DFT results

At the DFT (r2SCAN) level, hexagonal AuMg$_{3}$ in P6$_{3}$/mmc shows an E$_{form}$ of -0.38 eV per atom.
According to SevenNet-l3i5+D3(BJ) (machine-learned potential), Mg2ZnO3 in P21/m has an E$_{form}$ of -2.35 eV per atom.
According to LAK, orthorhombic ordered Ta$_{0.25}$Nb$_{0.75}$O$_{2}$ in Pmmm (remark: doubtful: it includes the strain energy of another functional's geometry) has an E$_{form}$ of -2.74 eV per atom.
According to DFT (PBE), CsCl-type TiZn has an E$_{form}$ of -0.19 eV per atom.
According to PBE+D3(BJ), Suzuki phase Na$_{6}$CdCl$_{8}$ (remark: doubtful: it includes the strain energy of another functional's geometry) has an E$_{form}$ of -1.80 eV per atom.
At the DFT (r2SCAN) level, cubic ordered Na$_{0.25}$Li$_{0.75}$H in Pm$\bar{3}$m shows an E$_{form}$ of -0.36 eV per atom.
According to DFT (PBE), monoclinic ordered Sn$_{0.75}$Si$_{0.25}$S$_{2}$ in C2 has an E$_{form}$ of -0.41 eV per atom.
At the DFT (r2SCAN) level, monoclinic KAgO$_{2}$ in P2$_{1}$/c (remark: doubtful: it includes the strain energy of another functional's geometry) shows an E$_{form}$ of -0.69 eV per atom.
According to PBE+D3, tetragonal Cd$_{5}$S$_{2}$Se$_{2}$Te in I$\bar{4}$m2 (remark: doubtful: it includes the strain energy of another functional's geometry) has an E$_{form}$ of -0.59 eV per atom.
According to DFT-LDA, rhombohedral V$_{3}$BiSb in R$\bar{3}$m has an E$_{form}$ of 0.03 eV per atom.
According to DFT-LDA, rhombohedral ScZnAlO$_{4}$ in R3m has an E$_{form}$ of -2.79 eV per atom.
According to PBE+D3(BJ), orthorhombic ordered Ge$_{0.5}$Si$_{0.5}$O$_{2}$ in C222$_{1}$ (remark: doubtful: it includes the strain energy of another functional's geometry) has an E$_{form}$ of -2.17 eV per atom.